Formula  Symmetry  System  Method  Remark  Heat of formation [eV atom⁻¹]
Cd$_{4}$OSe$_{2}$S  Pc  -  GGA-PBEsol  -  -0.67
titanium molybdenum silicide Ti$_{2}$Mo$_{3}$Si$_{4}$  P2$_{1}$/c  -  r2SCAN+SOC  doubtful: it includes the strain energy of another functional's geometry  -0.58
Cu-Au-In compound Cu$_{2}$Au$_{6}$In  Immm  -  PET-MAD-S 1.6 (machine-learned potential)  -  -0.05
LiCu3Cl4  I-42m  -  PET-OMAD-S (machine-learned potential)  -  -0.77
Mg-Sc-Zn compound MgSc$_{2}$Zn  P4mm  -  LDA  doubtful: it includes the strain energy of another functional's geometry  -0.11
tantalum titanium tin selenide TaTi$_{2}$Sn$_{2}$Se$_{10}$  C2/m  two-dimensional (2D) nanosheet, 1 ML  LDA  doubtful: it includes the strain energy of another functional's geometry  -0.67
Bi$_{2}$Sb$_{6}$Te$_{9}$S$_{3}$  Pm  -  MS0  doubtful: it includes the strain energy of another functional's geometry  -0.10
Ca-Y-Pt compound CaY$_{4}$Pt$_{5}$  P4/mmm  -  HSE  doubtful: it includes the strain energy of another functional's geometry  -1.26